Simulation summary

## Hf at the coincidence interface of Mo(110) with Ti-terminated TiN(111), most stable site, one solute atom per 0.98 nm², matched at 14:13 surface cells, rotated by 0.8°, TiN strained by 0.2% and -2.7%
r2SCAN results
remark: an idealized interface, with no sites tried inside the TiN
shortest Hf-Mo distance from the solute: 2.72 angstrom
Bader charge of the hafnium solute: 1.17 e
Hirshfeld spin moment of the Hf solute: 0.00 Bohr magnetons
atomic volume of the Hf solute (Voronoi): 16.3 Å³